Simulation summary

| Crystal | Symmetry | Case | Functional | Remark | Result |
|---|---|---|---|---|---|
| ZnO | - | Br migration by the interstitial mechanism, wurtzite, charge +1 | RPA+ on r2SCAN's orbitals | In r2SCAN a form with the displaced host atom further from the guest, or the host further rearranged, lies up to 0.2 eV below the lowest compact form; this method missed its lab check | migration barrier (within the (0 0 1) plane) 0.60 eV |
| KY3F10 | Fm-3m | Mg on Y's site | r2SCAN with HSE06 band edges | - | unpaired electrons (charge +1) 2; unpaired electrons (charge 0) 1; unpaired electrons (charge -1) 0.00 |
| Bi2AgO3F | P21/m, No. 11 | - | r2SCAN+rVV10 | - | energy of formation -1.33 eV per atom |
| Pt2Hf2Mg | P4/mbm, No. 127 | - | r2SCAN | - | energy of formation -0.97 eV per atom |